Computed values

Formula; Symmetry; System; Method; Remark; Result
SrMg5; P6/mmm; -; PET-OMat-S (machine-learned potential); -; "arithmetic mean of the Voigt and Reuss shear moduli 17.95 GPa; VRH Young's modulus 44.71 GPa; elastic modulus C11 52.45 GPa; elastic modulus C12 20.11 GPa; elastic modulus C13 15.16 GPa; elastic modulus C33 57.51 GPa"
ScSeS; P21; (100) surface, 14.7 Å film; WC; doubtful: the cells may differ in a second way, such as a distortion that only some of them made, so their differences needn't come from the stated change; EA 3.82 eV